Calculated properties

* Al2GaYN4 in C2/m, monoclinic, [100] axis strained uniaxially by -1%: LAK (remark: doubtful: it relaxed to a cell whose proportions differ from the given one's by over 8%) calculated direct band gap 2.441 eV
* Ga4AlAs5 in I-4, -2.4% biaxial strain in the (001) plane: r2SCAN+rVV10 calculated direct band gap 1.282 eV; vs experiment: Al0.2Ga0.8As (alloy, F-43m): band gap = 1.76 eV (film, low temperature, -400 mV bias, photocurrent onset)